Task: estimate the r2SCAN ΔSCF on r2SCAN+rVV10 geometries result for a surface Ta atom (bonded to 5 N, and to C of the adsorbate; 0.6 Å below the adsorbate-free surface's top heavy atom; one of 3 alike) beside intact adsorbed hexafluorobutadiene on clean c-TaN(100) with a distorted structure (adsorption density 0.65 nm⁻²) (remark: its lab check passed, but had no case like this; the thin slab distorts; the surface is metastable, as it has a lower form; the slab is probably too thin, so it may be 0.4 eV off; its calibration, in a metal, may not carry over; at best metastable, as a reacted form is lower).
Answer: Ta 4f7/2 BE (vs. EF, one-point calibration to experiment) 23.75 eV